First-principles data

ZnNiMnF6 (space group P-31c) (at 300 K) was studied in r2SCAN+U, where its frequency below which heat is carried (50%) equals 62 cm-1 and its frequency below which heat is carried (90%) equals 165 cm-1.